Simulation summary

Calculations on the NaSbTe<sub>2</sub>(11-20) surface (space group P3m1) (15.6 Å film) with DFT (PBEsol) yield a distance between the top and bottom atomic planes of the slab of 14.12 Å.